compound, space group, system, functional, remark, ballistic conductance normalized to the clean-film value in the same crystallographic direction
TiSi2, "Fddd, #70", "free-standing 0.87 nm thick (111) film, shortest axis a, longest axis c, slab of 14 atomic planes terminated by Si on both sides, cut 0.28 Å above the next Si plane, top face carrying an ordered Cl layer at 4.4 atoms nm⁻², at 300 K with current in the [1-10] direction", DFT-r2SCAN, not checked against measurements; for the clean film: partly reconstructed from the ideal cut, 0.850
CuAl2, "I4/mcm, #140", "free-standing 1.12 nm thick (101) film, atomic layers: 18, termination: Al on Cu (both surfaces), as-cut outer layer spacing: 0.34 Å, adsorbate: N (ordered, top surface), coverage: 4.3 atoms/nm², temperature: 300 K, current direction: [1-1-1]", DFT-r2SCAN, not checked against measurements; partly reconstructed from the ideal cut; for the clean film: partly reconstructed from the ideal cut, 0.781
Co, "P63/mmc, #194", "free-standing 1.19 nm thick (0001) film, slab of 6 atomic layers, ordered N adlayer (9.6 atoms/nm²) on the top surface, 300 K, transport along [1-100]", r²SCAN on rescaled PBEsol geometries, not checked against measurements; for the clean film: a lower magnetic state may have been missed, 0.900